Simulation summary

Compound & Symmetry & Case & Method & Remark & Gallium-69 hyperfine parameter along the principal axis of weakest coupling [MHz] & Intermediate-magnitude principal value of the ⁶⁹Ga hyperfine tensor [MHz] & Gallium-69 hyperfine parameter along the principal axis of strongest coupling [MHz] \\
\hline
wurtzite GaN & - & point defect N$_{\mathrm{Ga}}$, charge -1, spin 1/2, about Cs symmetry, nucleus: Ga with 4 N at 1.86 to 1.97 Å, 3.45 Å from the atom with the most spin & hybrid DFT (HSE06) & the isotropic part lacks core polarization & -8.08 & -9.04 & -9.66 \\
monoclinic Ga$_2$O$_3$ & - & N$_{\mathrm{O}}$-N$_{\mathrm{O}}$ pair, charge +1, spin 1/2, on the O site with 3 Ga at a mean 1.87 Å and the O site with 3 Ga at a mean 1.87 Å, about C2h symmetry, nucleus: Ga with 5 O at 1.90 to 2.08 Å and 1 N at 2.30 Å, 2.3 Å from the atom with the most spin, mean of 2 alike & hybrid DFT (HSE06) & this charge is never the stable one; the isotropic part lacks core polarization & 55.4 & 56.9 & 89.3 \\
InGaZnO4 & P2/m & F on O's site next to interstitial F, Ga and Zn ordered in rows, charge +1, spin 1/2, on the O site with 2 Ga and 2 Zn at a mean 1.99 Å, about C1 symmetry, nucleus: Ga with 4 O at 1.81 to 1.86 Å, 1.81 Å from the atom with the most spin & hybrid DFT (HSE06) & the isotropic part lacks core polarization & -62.4 & -62.7 & -65.4 \\